F at the O position (site 2 of 3) in lithium tantalum oxide (Li5TaO5) (space group C2/m) (20% F) was studied in r2SCAN (remark: doubtful), where its total magnetic moment per cell equals 1 μ_B.
A neutral Ga vacancy (site 2 of 2) in defect chalcopyrite Ga2ZnTe4 (space group I-4) (35-atom cell) was studied in PBE, where its total magnetic moment per cell equals 1 μ_B and its largest on-site spin moment equals 0.192 μ_B.